Simulation summary

TaTi₂Ge (P4/mmm, tetragonal); PBEsol+DMFT; maximum PM-phase persistent d-shell moment: 0.113 μ_B; max. d-shell μ_inst: 1.624 μ_B; quasiparticle mass enhancement: 1.108
CrNb₄ZrC₆ (P2/m, monoclinic), Zr_Nb[0] (site 2 of 2), 24 atoms/cell; PBEsol+DMFT (remark: not the ground state); maximum PM-phase persistent d-shell moment: 1.386 μ_B; max. d-shell μ_inst: 2.281 μ_B
TlGeVCl₆ (P312, trigonal); PBEsol+DMFT; maximum PM-phase persistent d-shell moment: 2.015 μ_B; max. d-shell μ_inst: 2.241 μ_B
NiFeSr₂O₆ (Fm3̄m, cubic); PBEsol+DMFT; maximum PM-phase persistent d-shell moment: 3.227 μ_B; max. d-shell μ_inst: 3.449 μ_B
Mo₂VO₈ (P3̄m1, trigonal); PBEsol+DMFT; maximum PM-phase persistent d-shell moment: 0.877 μ_B; max. d-shell μ_inst: 1.537 μ_B
La3NiAl5 (P-62m), Sn substituting for Al (6-fold site), 20% Sn; PBEsol+DMFT; maximum PM-phase persistent d-shell moment: 0.105 μ_B; max. d-shell μ_inst: 1.010 μ_B
(100) AlFeLa₂O₆ surface (I4/m, tetragonal), 8.1 Å thick film; PBEsol+DMFT (remark: not the ground state); maximum PM-phase persistent d-shell moment: 4.692 μ_B; max. d-shell μ_inst: 4.721 μ_B
In₂Ni₆C (Fm3̄m, cubic); PBEsol+DMFT; maximum PM-phase persistent d-shell moment: 0.056 μ_B; max. d-shell μ_inst: 1.012 μ_B; quasiparticle mass enhancement: 1.338
Ni8N (Fm-3m), Co substituting for Ni (13-fold site), 1 in 32; PBEsol+DMFT; maximum PM-phase persistent d-shell moment: 0.981 μ_B; max. d-shell μ_inst: 1.645 μ_B
(110) SnFeNbLi surface (F4̄3m, cubic), 4.3 Å thick film; PBEsol+DMFT; maximum PM-phase persistent d-shell moment: 1.820 μ_B; max. d-shell μ_inst: 2.358 μ_B
(110) ZnCoTi₂ surface (P4/mmm, tetragonal), 10.6 Å thick film; PBEsol+DMFT; maximum PM-phase persistent d-shell moment: 0.619 μ_B; max. d-shell μ_inst: 1.724 μ_B; quasiparticle mass enhancement: 1.541
MoBa₂O₄ (I4/mmm, tetragonal), Vac_Mo[0], 35 atoms/cell; PBEsol+DMFT; maximum PM-phase persistent d-shell moment: 0.480 μ_B; max. d-shell μ_inst: 1.637 μ_B
Fe₃As (Pm3̄n, cubic); PBEsol+DMFT; maximum PM-phase persistent d-shell moment: 1.634 μ_B; max. d-shell μ_inst: 2.257 μ_B
E-phase NiTiSi; PBEsol+DMFT; maximum PM-phase persistent d-shell moment: 0.087 μ_B; max. d-shell μ_inst: 1.624 μ_B; quasiparticle mass enhancement: 1.193
V₃Ba₂O₉ (P2₁, monoclinic), P_V (site 1 of 3), sublattice concentration 1/6; PBEsol+DMFT; maximum PM-phase persistent d-shell moment: 1.004 μ_B; max. d-shell μ_inst: 1.578 μ_B
CrBiF₆ (R3̄, rhombohedral); PBEsol+DMFT; maximum PM-phase persistent d-shell moment: 2.943 μ_B; max. d-shell μ_inst: 3.026 μ_B
RhIrBa₂Sb₂F₂ (P4̄m2, tetragonal); PBEsol+DMFT; maximum PM-phase persistent d-shell moment: 0.082 μ_B; max. d-shell μ_inst: 1.023 μ_B; quasiparticle mass enhancement: 1.041
MoV₂Se₆ (C2/m, monoclinic); PBEsol+DMFT; maximum PM-phase persistent d-shell moment: 0.199 μ_B; max. d-shell μ_inst: 1.824 μ_B; quasiparticle mass enhancement: 1.192
Hf₂FeLiO₆ (R3, rhombohedral); PBEsol+DMFT; maximum PM-phase persistent d-shell moment: 4.720 μ_B; max. d-shell μ_inst: 4.746 μ_B
TiHf₄S₁₀ (P3̄m1, trigonal), Sb_Ti, sublattice concentration 1/4; PBEsol+DMFT; maximum PM-phase persistent d-shell moment: 0.071 μ_B; max. d-shell μ_inst: 1.393 μ_B
Rh₃Ta (P6₃/mmc, hexagonal); PBEsol+DMFT; maximum PM-phase persistent d-shell moment: 0.071 μ_B; max. d-shell μ_inst: 1.264 μ_B; quasiparticle mass enhancement: 1.124
MnFeNiGa (F-43m); PBEsol+DMFT; maximum PM-phase persistent d-shell moment: 3.075 μ_B; max. d-shell μ_inst: 3.340 μ_B
SnRuLi₂O₆ (Pnn2, orthorhombic); PBEsol+DMFT; maximum PM-phase persistent d-shell moment: 1.430 μ_B; max. d-shell μ_inst: 2.107 μ_B
(0001) RhIr₂Sc₄ surface (R3̄m, rhombohedral), 7.3 Å thick film; PBEsol+DMFT; maximum PM-phase persistent d-shell moment: 0.010 μ_B; max. d-shell μ_inst: 1.188 μ_B; quasiparticle mass enhancement: 1.004